First-principles data

r²SCAN and r²SCAN+rVV10 gives K3SbTe3 (P213) an optical permittivity ε_opt of 4.83, a lattice contribution to the static dielectric constant of 3.17, a refractive index n of 2.20, a birefringence Δn of 0.000, a reflectance in the transparent region below the gap of 0.140 and an electronic polarisability of 36.6 Å³ per formula unit.